Simulation summary

compound  symmetry  system  theory  remark  result
AuCaCuLa  Amm2, #38  cell parameters taken from CaLaPdCu  r²SCAN  -  nearest-neighbor distance averaged over all atoms 2.896 Å; ⟨dNN⟩ (Au site, 9-fold coordination) 3.013 Å
Ga2GeMgN4  I-42m, #121  -0.5% axial strain in the [001] direction  PET-OMat-S (machine-learned potential)  without LO-TO splitting  top zone-centre optical mode 681 cm^-1
HfMgPdZr  P4mm, #99  -  r²SCAN+SOC  -  ΔHf -0.4 eV atom⁻¹
H3Hf3I3Se2Te  Cm, #8  -  r²SCAN  doubtful  electron band mass 0.63 m_0
CaGa2N4Zn2  Cm, #8  -  r²SCAN  -  harmonic mean of the directional hole effective masses 0.506 m_0
AuGa2AlAs4  I-42m  -  GFN1-xTB (tight binding)  -  V/N 23 Å³/atom
ZrAgSi  P-6m2  -  RPA@r²SCAN  -  ΔHf -0.3 eV atom⁻¹
BaBrClH  Pm, #6  (001) in-plane biaxial strain of +1%, no out-of-plane cell relaxation  WC  -  calculated minimum vertical band gap 5.364 eV
BaCoFeP2  I-4m2, #119  -  PBEsol  -  frequency of the lowest Γ-point optical mode (negative values denote imaginary frequencies) 103.2 cm^-1
HfSe2Te2V  P2/m, #10  -  r²SCAN+D3(BJ)  without LO-TO splitting  top zone-centre optical mode 240 cm^-1
Al2Ru3Ta  P4/mmm, #123  -  PBEsol  -  incompressibility 237 GPa
AgCuPdSn  I-4m2, #119  -  PBEsol  -  V/N 16 Å³/atom